First-principles data

amorphous SiBCN with 8 at.% H (Si28B24N54C8H10 model), one Xe atom
functional: rev-vdW-DF2 on r²SCAN+rVV10 geometries
remark: not checked against measurements; the glass is a bond-switching model; in some cells what the saddle joins is unconfirmed, or a structure isn't fully relaxed, or the barrier is only a lower bound for its path, or one of the path's saddles is unconfirmed, so the barrier may be too low
gas permeation barrier, taken as the maximum insertion energy along the easiest path through the glass with respect to the free gas (median of 5 supercells): 3.34 eV

4H-SiC(0001):H (1 H per top Si), etch step (*C)2Si(OH)2 + H2O(g) → (*C)Si(OH)3 + *CH (H2O breaking the Si-C back bond; once the site has reacted with 1 H2O), simulation cell of 0.98 nm²
functional: r²SCAN+rVV10
remark: not checked against measurements; on the hexagonally stacked one of this polytype's two terraces
energy change on adsorption of the intact reactant (negative if bound): -0.42 eV
reaction energy ΔE_r (product relative to isolated reactants): -0.58 eV

amorphous In-Ga-Zn oxide (In:Ga:Zn = 1:4:1), O atom (bonded to 1 In, 1 Ga and 1 Zn; 3.09 Å from the defect) at an O vacancy holding one H (charge +1; as H on metal; the missing O was bonded to 2 Ga and 1 Zn; nearest metals Zn at 1.6 Å, Ga at 1.7 Å, Ga at 3.1 Å, Ga at 3.1 Å and Ga at 3.3 Å)
functional: DFT (r2SCAN)
remark: such values missed their lab check; a learned potential made the glass
¹⁷O quadrupole coupling constant (C_Q): 4.84 MHz
η_Q: 0.54

ScN (Fm-3m), in tension along [100], other stresses relaxed
functional: DFT (r2SCAN)
remark: past the first instability in r2SCAN
transverse strain perpendicular to the loading direction and to [010] at 20% tensile strain: -2.8 %
transverse strain perpendicular to the loading direction and to [010] at 22.5% tensile strain: -3.0 %
transverse strain perpendicular to the loading direction and to [010] at 25% tensile strain: -3.1 %

C on N's site beside a vacancy of N in free-standing monolayer h-BN
functional: rev-vdW-DF2
remark: the conduction band edge is a weakly bound state; such values missed their lab check
(0/+) defect level below the bottom of the conduction band: 4.46 eV
(-/0) defect level below the bottom of the conduction band: 0.41 eV

reaction AlCpCl* → AlCl* + (Cp)* on Al/Ru-terminated RuAl(110)
functional: harmonic transition-state theory on rev-vdW-DF2
remark: this method missed its lab check on barriers
300 °C reverse rate constant per site at unit coverages, log10(k/s⁻¹): 8.8

reaction Ir(hfac)(CO)2* → Ir(CO)2* + hfac* on Ir(211) precovered with 2.2 Si per nm², 1.82 nm² cell, hfac: hexafluoroacetylacetonate
functional: RPBE//rev-vdW-DF2
remark: the barrier may be too high, as the path starts above the reactants' lowest state; the saddle has no imaginary mode on a rigid slab; it binds differently on the clean surface
ΔΔE_TS (covered − clean, each vs. gas phase): 1.85 eV

reaction HI* → H* + I* on Si-terminated NbSi2(10-12) precovered with 7.8 F per nm², in-plane cell area 1.53 nm²
functional: harmonic transition-state theory on r²SCAN+rVV10//rev-vdW-DF2
remark: the same calculation in rev-vdW-DF2 missed its lab check on clean surfaces' barriers; the layer has a lower arrangement that the search missed; the barrier may be too high, as the path starts above the reactants' lowest state; the surface itself rearranges; counts from the reactant's rearranged layer; the top may be too high, as its layer is in a higher form than the reactant's; any barrier to entering the layer is left out
common logarithm of the reaction probability per surface collision from the gas phase at 300 °C, layer blocking not included: -5.0